First-principles data

In6AlGaN8 [Cm]
functional: GGA-PBEsol
remark: doubtful: it includes the strain energy of another functional's geometry
mixing energy relative to In₃GaN₄ and In₃AlN₄ in the Pm structure: 0.237 meV atom⁻¹

Fe2Co [Fmmm], (010) surface, 9.9 Å film
functional: r²SCAN
work function φ: 4.9 eV

Ga5PAs4 [R3m]
functional: optB88-vdW
directional harmonic mean hole mass ⟨1/mh*⟩⁻¹: 0.086 mₑ

matlockite-type bismuth(III) oxyiodide, 2D form, layer count 2
functional: optB88-vdW
ionisation energy: 6.5 eV

rock-salt chromium(III) nitride [Fm-3m], Cr-site W, 1 of 16 replaced
functional: GGA-PBEsol
remark: not the ground state
unit-cell edge length a: 4.090 Å
average distance from the impurity site to the 6 nearest atoms: 2.094 Å
relative change in mean atomic volume: 2.137 %

orthorhombic AlMoW₂ [Imm2]
functional: WC
density of states within about 0.4 eV of the Fermi energy: 0.636 states/eV per atom

3R-MoSSe [R3m], sheet, 2 layers
functional: r²SCAN
calculated minimum direct energy gap: 1.196 eV

tetragonal Cl₂CuH₄O₄Pb₂ [P4mm], neutral Pb vacancy, 26-atom supercell
functional: GGA-PBEsol
total spin magnetic moment of the cell: 0.000 μB
highest spin magnetic moment among all atomic sites: 0.000 μB

trigonal PdPtTe₂ (11-20) surface [P-3m1], 8.4-Å-thick slab
functional: GGA-PBEsol
calculated band-gap energy: 0.0 eV

orthorhombic FeNi₂Pt (1 1 0) surface [Pmmm], 8.4-Å-thick slab
functional: GGA-PBEsol
work function φ: 5.2 eV

HfSnSi2O8 [I-4m2], In substituting for Si (site 1 of 2), 12.5% In
functional: r²SCAN
calculated largest gap near EF: 3.460 eV
calculated gap between the highest occupied and lowest unoccupied levels: 0.000 eV

orthorhombic CoMnNiPt [Pmm2]
functional: DFT-LDA
net magnetic moment μ: 1.4 Bohr magnetons per atom